Calculations on the (010) surface of CoPt2Ni3 (space group Cm) (7.9 Å film) with MACE-MPA-0 (machine-learned potential) yield a γ_surf of 2.15 J/m2. Calculations on LaNiRuGe2 (space group I-4m2, tetragonal) with DFT-r2SCAN yield a density of states N(E) averaged over approximately EF ± 0.4 eV of 0.595 states/eV per atom. With DFT-HSE06, we obtain for the (010) surface of Ga2SSeTe (space group Cc) (13.7 Å film) a theoretical direct gap Eg,dir of 1.748 eV. Calculations on As substituting for S in a sheet of HfS2 (1 in 24) with DFT-r2SCAN (remark: doubtful) yield a ΔE_sub of 3.22 eV. Calculations on TiCrAlC (space group P-6m2, hexagonal) with DFT-r2SCAN yield a density of states N(E) averaged over approximately EF ± 0.2 eV of 0.677 states/eV per atom. With DD-r2SCANH, we obtain for a neutral Sc-site vacancy (site 4 of 4) in Sc4InGaN6 (space group Pmm2, orthorhombic) (24-atom host supercell) (remark: doubtful: the moment doesn't fit the electron count, so bands are partly filled on this k-mesh) a theoretical largest energy gap near the Fermi level of 1.660 eV, a theoretical HOMO-LUMO energy gap ΔEHL of 0.000 eV, a total spin magnetic moment of the cell of 0.749 μ_B and a largest atomic spin magnetic moment of 0.194 μ_B. Calculations on Mg4RhGa (space group I4/mcm, tetragonal) with DFT-PBEsol yield a density of states N(E) averaged over approximately EF ± 0.4 eV of 0.386 states/eV per atom. Calculations on Pt substituting for Ca in K2NiF4-type Ca2SiO4 (space group I4/mmm) (1 in 10) with DFT-r2SCAN yield an a of 3.550 Å, a unit-cell edge length c of 11.81 Å, a mean dopant–neighbour distance over the 9 closest atoms of 2.548 Å and a relative change in volume per atom of -0.044 %. Calculations on CaGa2Al (space group Pnma) with DFT-HSE06 yield a density of states N(E) averaged over approximately EF ± 0.4 eV of 0.230 states/eV per atom. Calculations on Si incorporated on the Ni sublattice in LaNiO3 (space group R-3c, rhombohedral) (on 1 of 8 sublattice sites) with r2SCAN+rVV10 yield a density of states N(E) averaged over approximately EF ± 0.4 eV of 0.078 states/eV per atom, a total spin magnetic moment of the cell of 8 μ_B and a largest atomic spin magnetic moment of 1.435 μ_B. Calculations on Sb incorporated on the S sublattice (site 1 of 6) in CdZn7S6Se2 (space group Cm, monoclinic) (on 1 of 12 sublattice sites) with DFT-PBEsol yield a theoretical HOMO-LUMO energy gap ΔEHL of 0.000 eV. Calculations on the (010) surface of CaWO4 (space group P2/c) (17.3 Å film) with rev-vdW-DF2 yield an IP of 7.16 eV. Calculations on Y25Sb5Se18Cl2 (space group P1) (middle pair) with DFT-HSE06 yield a density of states N(E) averaged over approximately EF ± 0.4 eV of 0.428 states/eV per atom. Calculations on Pd substituting for Pt in Ba6PtNi (space group P-31c) (1 in 4) with DFT-HSE06 yield a density of states N(E) averaged over approximately EF ± 0.4 eV of 0.702 states/eV per atom. With vdW-DF, we obtain for the (110) surface of CrMnAl2 (space group P4mm, tetragonal) (10.2 Å thick) a work function Φ of 4.33 eV. With DFT-PBEsol, we obtain for AgCu4 (space group C2/m, monoclinic) a formation energy of 0.07 eV per atom. With DFT-PBEsol, we obtain for Nb4VMo3Cr16 (space group P-43m) a theoretical band-gap energy of 0.00 eV. With DFT-r2SCAN, we obtain for the (001) surface of PtAu (space group P4/nmm, tetragonal) (8.1 Å thick) a γ_surf of 1.15 J/m2. Calculations on the (100) surface of CrB-type ZrSi (11.2 Å thick) with BLYP yield a theoretical band-gap energy of 0.00 eV. When bulk ZrSi (phase not stated) is measured, the band gap is 0 eV (metallic, no gap). With SevenNet-0 (machine-learned potential), we obtain for HfRh6Al5 (space group Cmmm, orthorhombic) (remark: without LO-TO splitting) a highest optical phonon frequency at Γ of 341 cm⁻¹. Calculations on AgIn2Sn2 (space group I4mm) with DFT-HSE06 yield a theoretical band-gap energy of 0.00 eV. Calculations on the (010) surface of Pd3Cu2In (space group Cmmm) (12.3 Å film) with DFT-HSE06 (remark: doubtful: it includes the strain energy of another functional's geometry) yield a γ_surf of 1.18 J/m2. With DFT-r2SCAN, we obtain for Bi incorporated on the Se sublattice in Mg2SeTe (space group R3m, rhombohedral) (on 1 of 16 sublattice sites) a theoretical largest energy gap near the Fermi level of 1.252 eV and a theoretical HOMO-LUMO energy gap ΔEHL of 0.821 eV. Calculations on the (11-20) surface of LaScPt2Ge2 (space group P-3m1, trigonal) (8.7 Å thick) with BEEF-vdW (remark: doubtful: it includes the strain energy of another functional's geometry) yield a γ_surf of 1.36 J/m2.